ZnO [F-43m], Ag substituting for Zn, 1 in 16 by r2SCAN → energy of substitution 4.2 eV
Ti3SiN2 [P6_3/mmc, hexagonal], Al replacing Si, sublattice concentration 1/8 by PET-OMAD-S (machine-learned potential) → energy of substitution 0.4 eV
In6Ag7 [R-3m, rhombohedral] by BEEF-vdW (remark: doubtful: it includes the strain energy of another functional's geometry) → formation energy 0.0 eV per atom
MoLaO4 [C2/c, monoclinic], Cl replacing O (4-fold site), sublattice concentration 1/16 by HSE06 → electronic density of states near the Fermi level (within about 0.4 eV) 0.001 states/eV per atom, cell spin magnetic moment 5 μB, highest spin moment of any atom 1.058 μB